DFT results

A W(Nb) center in NbN (space group P-6m2, no. 187) (chemical-potential range limited by precipitation of the pure elements or by vacancies forming spontaneously, without other compounds as competing phases) was studied in PBEsol on r2SCAN geometries (remark: not checked against measurements), where its dissolution energy of W from bulk W (Nb-rich) equals 1.38 eV and its dissolution energy of W from bulk W (N-rich) equals -1.28 eV.
Within r²SCAN, interstitially incorporated Ir in amorphous Ru46W28N26 (atom relaxed after insertion at the largest voids, unweighted mean over sites) (remark: not checked against measurements; a learned potential made the glass) is found to have a solution energy relative to bulk Ir of 0.99 eV.
A Br(i) center in NiAl (space group Pm-3m, no. 221) (most favorable position, Br surrounded by 4 Ni and 4 Al atoms, with respect to Br in gaseous Br2) was studied in r2SCAN+rVV10 on rescaled r2SCAN geometries (remark: not checked against measurements; the small cell strains the interstitial, raising its energy), where its solution energy E_sol excluding zero-point energy equals 7.70 eV and its heat of solution with the ZPE correction calculated in r2SCAN equals 7.74 eV.
Within optB86b-vdW on r2SCAN geometries, interstitial Cu in Nb4N3 (space group I4/mmm) (remark: not checked against measurements) is found to have a solution energy of Cu relative to bulk Cu of 2.71 eV.
One H2O molecule in Si2N2O (amorphous) (most favorable site in one cell, center to nearest glass atom 2.05 Å before insertion, shortest contact after insertion 1.91 Å for O–Si) was studied in PBE0-D3(BJ) on r2SCAN+rVV10 geometries (remark: not checked against measurements; a learned potential made the glass; for the intact gas, which may also react with the glass), where its E_sol (vs. free gas, < 0 if bound) equals -0.58 eV.
A Ta(Mo) center in MoSi2 (space group I4/mmm, no. 139) (chemical-potential range limited by precipitation of the pure elements or by vacancies forming spontaneously, without other compounds as competing phases) was studied in optB86b-vdW on r2SCAN geometries (remark: not checked against measurements; may not be converged with the cell's size), where its dissolution energy of Ta from bulk Ta (Mo-rich) equals 0.35 eV and its dissolution energy of Ta from bulk Ta (Si-rich) equals -1.03 eV.
Within PBEsol on rescaled r2SCAN geometries, H trapped at a vacancy of Ta in TaC (space group Fm-3m) (H next to 1 C, including the vacancy's formation, H taken from H2 gas, removed Ta referred to the pure element) (remark: not checked against measurements) is found to have a solution energy E_sol excluding zero-point energy of 4.28 eV and a heat of solution with the ZPE correction calculated in r2SCAN of 4.40 eV.
Within optB86b-vdW on r2SCAN geometries, interstitial Au in WSi2 (space group I4/mmm) (remark: not checked against measurements; may not be converged with the cell's size) is found to have a solution energy of Au relative to bulk Au of 6.06 eV.
One HCl molecule in phosphorus-doped oxide (PSG) with 1 P per 8 Si (Si32P4O74 cell) (most favorable site in one cell, center to nearest glass atom 3.03 Å before insertion, shortest contact after insertion 1.78 Å for H–O) was studied in r2SCAN on r2SCAN+rVV10 geometries (remark: not checked against measurements; the glass is a bond-switching model; for the intact gas, which may also react with the glass), where its E_sol (vs. free gas, < 0 if bound) equals -0.22 eV.
interstitially incorporated Ru in amorphous Al2SiO5 (charge state 0, averaged over the lowest-energy site in each cell) was studied in HSE06 on r2SCAN geometries (remark: not checked against measurements; a learned potential made the glass), where its solution energy relative to a free ruthenium atom equals -1.96 eV.
Within optB86b-vdW on r2SCAN geometries, a Cu(Ti) center in TiN (space group Fm-3m, no. 225) (chemical-potential range limited by precipitation of the pure elements or by vacancies forming spontaneously, without other compounds as competing phases) (remark: not checked against measurements) is found to have a dissolution energy of Cu from bulk Cu (Ti-rich) of 3.82 eV and a dissolution energy of Cu from bulk Cu (N-rich) of 1.31 eV.
Within r²SCAN, an interstitial Mg atom in sp²-bonded a-BN (q = +2, midgap Fermi level, mean over the most stable site in each supercell) (remark: not checked against measurements; the glass is a bond-switching model; the glass settled further in some cells) is found to have a solution energy relative to bulk Mg of -0.16 eV and a solution energy relative to a free magnesium atom of -1.87 eV.